Calculations on the gas-phase dissociative electron attachment e⁻ + TeH(NMe2) → TeH⁻ + NMe2 with CCSD(T)//ωB97X-D3(BJ) (remark: not checked against measurements) yield a thermochemical threshold at 0 K of -0.30 eV. With ωB97M-V//ωB97X-D3(BJ), we obtain for electron-impact cracking of CHFCl gas to CHCl⁺ + F + 2e⁻ (remark: not checked against measurements) a thermochemical threshold at 0 K of 13.95 eV. Calculations on the gas-phase ion-pair formation e⁻ + BMe(NH3) → B(NH3)⁺ + CH3⁻ + e⁻ with PBE0-D3(BJ)//ωB97X-D3(BJ) (remark: not checked against measurements) yield a thermochemical threshold at 0 K of 9.83 eV. Calculations on the gas-phase ion-pair formation e⁻ + InMe2Br → InMeBr⁺ + CH3⁻ + e⁻ with ωB97M-V//ωB97X-D3(BJ) (remark: not checked against measurements) yield a thermochemical threshold at 0 K of 9.44 eV. With B2GP-PLYP-D3(BJ)//ωB97X-D3(BJ), we obtain for the gas-phase ion-pair formation e⁻ + MoBr → Mo⁺ + Br⁻ + e⁻ (remark: not checked against measurements) a thermochemical threshold at 0 K of 7.05 eV. With PBE0-D3(BJ)//ωB97X-D3(BJ), we obtain for the gas-phase dissociative ionization e⁻ + BiOF → BiF⁺ + O + 2 e⁻ (remark: not checked against measurements) a thermochemical threshold at 0 K of 11.86 eV. Calculations on the Hf⁺ + NCO⁻ ion-pair channel in electron collisions with gas-phase Hf(NCO) with CCSD(T)//ωB97X-D3(BJ) (remark: not checked against measurements; an atom's spin-orbit lowering may be too small) yield a thermochemical threshold at 0 K of 8.17 eV. Calculations on the gas-phase dissociative ionization e⁻ + RhCp2 → RhCp + Cp⁺ + 2 e⁻ with B2GP-PLYP-D3(BJ)//ωB97X-D3(BJ) (remark: not checked against measurements) yield a thermochemical threshold at 0 K of 12.32 eV. With r²SCAN-D4//ωB97X-D3(BJ), we obtain for the gas-phase dissociative electron attachment e⁻ + PCl2(OSiMe3) → PCl(OSiMe3) + Cl⁻ (remark: not checked against measurements) a thermochemical threshold at 0 K of -0.08 eV. Calculations on the gas-phase dissociative electron attachment e⁻ + SiH(NMe2)2 → SiH(NMe2)⁻ + NMe2 with ωB97M-V//ωB97X-D3(BJ) (remark: not checked against measurements) yield a thermochemical threshold at 0 K of 2.08 eV. With ωB97M-V//ωB97X-D3(BJ), we obtain for the gas-phase dissociative ionization e⁻ + TiO(OH) → Ti(OH)⁺ + O + 2 e⁻ (remark: not checked against measurements; unsure, as CCSD(T) disagrees) a thermochemical threshold at 0 K of 13.17 eV. With ωB97M-V//ωB97X-D3(BJ), we obtain for the process BBr₂I(g) + e⁻ → BBrI(g) + Br⁺(g) + 2e⁻ (remark: not checked against measurements) a thermochemical threshold at 0 K of 15.92 eV. Calculations on the gas-phase dissociative ionization e⁻ + SiH(NMe2)3 → Si(NMe2)3 + H⁺ + 2 e⁻ with r²SCAN-D4//ωB97X-D3(BJ) (remark: not checked against measurements) yield a thermochemical threshold at 0 K of 17.36 eV. With ωB97M-V//ωB97X-D3(BJ), we obtain for dissociative electron attachment to gas-phase CH₃CF₂ yielding CH₃CF⁻ + F (parent molecule: 1,1-difluoroethyl radical) (remark: not checked against measurements) a thermochemical threshold at 0 K of 4.38 eV. Calculations on the reaction SeH(NCO)(g) + e⁻ → SeH⁻(g) + NCO(g) with r²SCAN-D4//ωB97X-D3(BJ) (remark: not checked against measurements) yield a thermochemical threshold at 0 K of 0.29 eV. With PBE0-D3(BJ)//ωB97X-D3(BJ), we obtain for the gas-phase dissociative electron attachment e⁻ + Ir(NMe2)3 → Ir(NMe2)2 + NMe2⁻ (remark: not checked against measurements) a thermochemical threshold at 0 K of 2.55 eV. With PBE0-D3(BJ)//ωB97X-D3(BJ), we obtain for the gas-phase ion-pair dissociation e⁻ + RuHF → RuH⁺ + F⁻ + e⁻ (remark: not checked against measurements; a ground state's spin is unsure) a thermochemical threshold at 0 K of 9.35 eV. Calculations on the gas-phase dissociative ionization e⁻ + Ge(OEt) → Ge⁺ + OEt + 2 e⁻ with ωB97M-V//ωB97X-D3(BJ) (remark: not checked against measurements; a structure keeps a stray imaginary mode) yield a thermochemical threshold at 0 K of 11.26 eV. With B2GP-PLYP-D3(BJ)//ωB97X-D3(BJ), we obtain for electron-impact cracking of MoSCl₂ gas to MoSCl⁺ + Cl + 2e⁻ (remark: not checked against measurements; spin-contaminated) a thermochemical threshold at 0 K of 12.43 eV. Calculations on the gas-phase dissociative ionization e⁻ + CF4 → CF3 + F⁺ + 2 e⁻ with CCSD(T)//ωB97X-D3(BJ) yield a thermochemical threshold at 0 K of 22.89 eV. Calculations on the gas-phase dissociative ionization e⁻ + GeH(NMe2) → Ge(NMe2)⁺ + H + 2 e⁻ with B2GP-PLYP-D3(BJ)//ωB97X-D3(BJ) (remark: not checked against measurements) yield a thermochemical threshold at 0 K of 9.26 eV. Calculations on electron-impact cracking of HfHCl gas to HfCl⁺ + H + 2e⁻ with ωB97M-V//ωB97X-D3(BJ) (remark: not checked against measurements; spin-contaminated) yield a thermochemical threshold at 0 K of 9.86 eV. Calculations on the gas-phase ion-pair formation e⁻ + ScHEt2 → ScEt2⁺ (rearranged) + H⁻ + e⁻ with ωB97M-V//ωB97X-D3(BJ) (remark: not checked against measurements) yield a thermochemical threshold at 0 K of 7.78 eV. Calculations on dissociative electron attachment to gas-phase SiHClBrI yielding SiHBrI⁻ + Cl with PBE0-D3(BJ)//ωB97X-D3(BJ) (remark: not checked against measurements) yield a thermochemical threshold at 0 K of 1.87 eV. With PBE0-D3(BJ)//ωB97X-D3(BJ), we obtain for the gas-phase dissociative electron attachment e⁻ + MoCp(allyl)(CO) → Mo(allyl)(CO) + Cp⁻ (remark: not checked against measurements; a ground state's spin is unsure) a thermochemical threshold at 0 K of 2.69 eV. With B2GP-PLYP-D3(BJ)//ωB97X-D3(BJ), we obtain for the gas-phase dissociative electron attachment e⁻ + InMe(Me-amd) → InMe + Me-amd⁻ (Me-amd: N,N'-dimethylacetamidinato) (remark: not checked against measurements) a thermochemical threshold at 0 K of 0.28 eV. With ωB97M-V//ωB97X-D3(BJ), we obtain for the process PCl₂Br(g) + e⁻ → PCl₂(g) + Br⁺(g) + 2e⁻ (remark: not checked against measurements) a thermochemical threshold at 0 K of 14.29 eV. With ωB97M-V//ωB97X-D3(BJ), we obtain for the gas-phase EI fragmentation pathway AlH₂(NCO) + e⁻ → [AlH₂]⁺ + NCO + 2e⁻ (remark: not checked against measurements) a thermochemical threshold at 0 K of 12.35 eV. Calculations on the gas-phase dissociative ionization e⁻ + HfCl4(NHMe2) → HfCl4 + HNMe2⁺ + 2 e⁻ with ωB97M-V//ωB97X-D3(BJ) (remark: not checked against measurements) yield a thermochemical threshold at 0 K of 9.35 eV. Calculations on the gas-phase dissociative electron attachment e⁻ + Ru(Me-amd)(CO) → Ru(CO) + Me-amd⁻ (Me-amd: N,N'-dimethylacetamidinato) with PBE0-D3(BJ)//ωB97X-D3(BJ) (remark: not checked against measurements) yield a thermochemical threshold at 0 K of 1.79 eV. Calculations on the gas-phase dissociative electron attachment e⁻ + RhMe(CO)3 → RhMe(CO)2⁻ + CO with PBE0-D3(BJ)//ωB97X-D3(BJ) (remark: not checked against measurements) yield a thermochemical threshold at 0 K of 0.20 eV. Calculations on the reaction Fe(C₂H₄)(CO)₃(g) + e⁻ → Fe(CO)₃⁻(g) + C₂H₄(g) with B2GP-PLYP-D3(BJ)//ωB97X-D3(BJ) (remark: not checked against measurements; a ground state's spin is unsure; spin-contaminated) yield a thermochemical threshold at 0 K of -0.64 eV.